Computed values

Crystal; System; Functional; Remark; log10 of the net rate per site in s⁻¹ at 150 °C, ignoring competing reactions; log10 of the net rate per site in s⁻¹ at 250 °C, ignoring competing reactions; log10 of the net rate per site in s⁻¹ at 350 °C, ignoring competing reactions
clean TiN(100); "reaction LaCp3 → C15H14La* + H* (by C-H scission, on the surface's metal atoms; LaCp3 = tris(cyclopentadienyl)lanthanum) at a full inhibitor layer of butanethiol (bound by BuSH → C4H9S* + ½ H2; 5.6 per nm²), 1.78 nm² supercell, gas pressure 10 Pa"; transition-state theory on rev-vdW-DF2//r²SCAN+rVV10; "not checked against measurements; from a constrained structure, not a true saddle; other bonds change too; the final products' energy is unknown; the inhibitors move aside, over an unknown barrier; the reference layer relaxed to a lower form; with estimated vibrations"; -75.6; -61.4; -51.7
pristine Ru(0001); "reaction [C6H17N2Si]* + CoCp2 → C5H5* + [C6H17N2Si]Co(C5H5)* (CoCp2 = bis(cyclopentadienyl)cobalt) at a full inhibitor layer of bis(dimethylamino)dimethylsilane (bound by SiMe2(NMe2)2 → SiC6H17N2* + ½ H2; 1.9 per nm²), 1.57 nm² supercell, gas pressure 10 Pa"; transition-state theory on optB88-vdW//r²SCAN+rVV10; "not checked against measurements; from a constrained structure, not a true saddle; the final products' energy is unknown; with estimated vibrations"; -23.3; -19.0; -16.1
hydroxylated monoclinic HfO2(-111), with 2.3 terminal OH and 2.3 bridging OH per nm²; "reaction O-H* + HfCl4 → O-HfCl3* + HCl at a full inhibitor layer of (dimethylamino)trimethylsilane (bound by SiMe3(NMe2) + H* → SiC3H9* + C2H7N; 3.1 per nm²), 1.31 nm² cell, gas at 10 Pa"; transition-state theory on r²SCAN+rVV10; "not checked against measurements; a higher saddle may lie on the way; an unconfirmed saddle; other bonds change too; with estimated vibrations"; -31.7; -25.9; -22.0
pristine W(110); "reaction HfCl4 → HfCl3* + Cl* at a full inhibitor layer of (dimethylamino)dimethyl(3,3,3-trifluoropropyl)silane (bound by SiMe2(C2H4CF3)(NMe2) → SiC6H13NF3* + CH3*; 1.3 per nm²), 1.48 nm² supercell, gas pressure 10 Pa"; transition-state theory on optB88-vdW//r²SCAN+rVV10; "not checked against measurements; the inhibitors move aside, over an unknown barrier; the product can fall back, so it assumes a further step that takes 1 s; with estimated vibrations"; -0.4; -0.3; -1.7
bare Cu(111); "reaction [C4H9S]* + Co(CO)3(NO) → [C4H9S]Co(CO)2(NO)* + CO at a full inhibitor layer of butanethiol (bound by BuSH → C4H9S* + ½ H2; 6.1 per nm²), less one molecule per cell,, 1.48 nm² cell, gas at 10 Pa"; transition-state theory on r²SCAN+rVV10; "not checked against measurements; the top may be a constrained point on the way into the layer; with estimated vibrations"; -7.4; -6.1; -5.1
a-SiO2 with an OH site density of 4.1 sites/nm²; "reaction O-H* + Ru(EtCp)2 → O-Ru(EtCp)* + EtCpH (Ru(EtCp)2 = bis(ethylcyclopentadienyl)ruthenium) at a full inhibitor layer of octylphosphonic acid (bound by OctPO3H2 + OH* → PC8H18O3* + H2O; 4.1 per nm²), less one molecule per cell,, 1.45 nm² supercell, gas pressure 10 Pa"; transition-state theory on optB88-vdW//r²SCAN+rVV10; "not checked against measurements; from a constrained structure, not a true saddle; one patch of a glass that a learned potential made; the reference layer relaxed to a lower form; the separated products may be too high; the slab has a lower form; with estimated vibrations"; -32.4; -26.9; -23.1